Simulation summary

Calculations on a 6-atom Ag cluster on Pt(111) (lowest heaped or upright form) with r2SCAN+rVV10 (remark: the program warned about an electronic state) yield a shortest Ag-Ag distance within the cluster of 2.66 Å, a shortest distance to a surface Pt atom of 2.68 Å, a net Bader charge on the cluster of 0.94 e, a net Hirshfeld spin moment on the cluster of 0.0 μB and an adhesion energy against the free cluster frozen in this shape (positive if bound) of 9.68 eV. Calculations on a 2-atom Ag cluster on hydroxylated α-Al2O3(0001), with 15.3 bridging OH per nm² (lowest heaped or upright form) with r2SCAN+rVV10 yield a shortest Ag-Ag distance within the cluster of 2.52 Å, a shortest distance to a surface O atom of 2.23 Å, a net Bader charge on the cluster of -0.06 e, a net Hirshfeld spin moment on the cluster of 0.0 μB and an adhesion energy against the free cluster frozen in this shape (positive if bound) of 1.09 eV. With r2SCAN+rVV10, we obtain for Ag 4-atom cluster supported on TiN(111) with a complete NH layer occupying the next layer of N sites (most stable three-dimensional or standing geometry) (remark: an idealized termination) a shortest Ag-Ag distance within the cluster of 2.59 Å, a shortest distance to a surface H atom of 2.29 Å, a net Bader charge on the cluster of -0.02 e, a net Hirshfeld spin moment on the cluster of 0.0 μB and an adhesion energy against the free cluster frozen in this shape (positive if bound) of 1.88 eV. With r2SCAN+rVV10, we obtain for a 2-atom Ag cluster on bare Si(100), with buckled dimers (p(2×2)) (lowest flat-lying form) (remark: may include a change of the surface itself) a shortest Ag-Ag distance within the cluster of 3.11 Å, a shortest distance to a surface Si atom of 2.52 Å, a net Hirshfeld spin moment on the cluster of 0.0 μB and an adhesion energy against the free cluster frozen in this shape (positive if bound) of 4.57 eV. With r2SCAN+rVV10, we obtain for cluster of 4 Ag atoms on Al(111) (most stable three-dimensional or standing geometry) a shortest Ag-Ag distance within the cluster of 2.73 Å, a shortest distance to a surface Al atom of 2.59 Å, a net Hirshfeld spin moment on the cluster of 0.0 μB and an adhesion energy against the free cluster frozen in this shape (positive if bound) of 6.12 eV. Calculations on cluster of 5 Ag atoms on Ti(0001) (lowest-energy structure lying parallel to the surface) with PBEsol (remark: the program warned about an electronic state; the slab's magnetism may be an artefact) yield a shortest Ag-Ag distance within the cluster of 2.92 Å, a shortest distance to a surface Ti atom of 2.71 Å, a net Hirshfeld spin moment on the cluster of 0.0 μB and an adhesion energy against the free cluster frozen in this shape (positive if bound) of 10.35 eV. With r2SCAN+rVV10, we obtain for a 4-atom Ag cluster on Ir(111) (lowest heaped or upright form) a shortest Ag-Ag distance within the cluster of 2.72 Å, a shortest distance to a surface Ir atom of 2.73 Å, a net Bader charge on the cluster of 0.47 e, a net Hirshfeld spin moment on the cluster of 0.0 μB and an adhesion energy against the free cluster frozen in this shape (positive if bound) of 7.53 eV. Calculations on a 4-atom Ag cluster on bare cubic TaN(100), distorted (lowest flat-lying form) with PBEsol (remark: a soft, vacancy-free slab, unlike the real crystal) yield a shortest Ag-Ag distance within the cluster of 2.70 Å, a shortest distance to a surface N atom of 2.47 Å, a net Bader charge on the cluster of -0.54 e, a net Hirshfeld spin moment on the cluster of 0.0 μB and an adhesion energy against the free cluster frozen in this shape (positive if bound) of 4.22 eV. With r2SCAN+rVV10, we obtain for a 2-atom Ag cluster on α-cristobalite SiO2(101) with 4.9 F per nm² (lowest heaped or upright form) a shortest Ag-Ag distance within the cluster of 2.52 Å, a shortest distance to a surface O atom of 2.63 Å, a net Bader charge on the cluster of 0.08 e, a net Hirshfeld spin moment on the cluster of 0.0 μB and an adhesion energy against the free cluster frozen in this shape (positive if bound) of 0.47 eV. Calculations on 6-atom Ag cluster on the clean buckled-dimer Ge(100)-p(2×2) surface (most stable three-dimensional or standing geometry) with r2SCAN+rVV10 (remark: may include a change of the surface itself; an atom lies within the surface) yield a shortest Ag-Ag distance within the cluster of 2.74 Å, a shortest distance to a surface Ge atom of 2.55 Å, a net Bader charge on the cluster of 0.39 e, a net Hirshfeld spin moment on the cluster of 0.0 μB and an adhesion energy against the free cluster frozen in this shape (positive if bound) of 8.68 eV. Calculations on Ag_3 on clean β-Si3N4(0001) (most stable three-dimensional or standing geometry) with r2SCAN+rVV10 (remark: the surface is metastable, as it has a lower form) yield a shortest Ag-Ag distance within the cluster of 2.61 Å, a shortest distance to a surface N atom of 2.20 Å, a net Bader charge on the cluster of 0.38 e, a net Hirshfeld spin moment on the cluster of 0.4 μB and an adhesion energy against the free cluster frozen in this shape (positive if bound) of 3.81 eV. With r2SCAN+rVV10, we obtain for a cluster of 3 Ag atoms on a WSe2 monolayer (lowest-energy structure lying parallel to the surface) a shortest Ag-Ag distance within the cluster of 2.64 Å, a shortest distance to a surface Se atom of 2.88 Å, a net Bader charge on the cluster of 0.35 e, a net Hirshfeld spin moment on the cluster of 0.4 μB and an adhesion energy against the free cluster frozen in this shape (positive if bound) of 1.32 eV. With r2SCAN+rVV10, we obtain for Ag3 cluster adsorbed on graphene (lowest-energy structure lying parallel to the surface) a shortest Ag-Ag distance within the cluster of 2.65 Å, a shortest distance to a surface C atom of 2.76 Å, a net Bader charge on the cluster of 0.58 e, a net Hirshfeld spin moment on the cluster of 0.2 μB and an adhesion energy against the free cluster frozen in this shape (positive if bound) of 0.79 eV.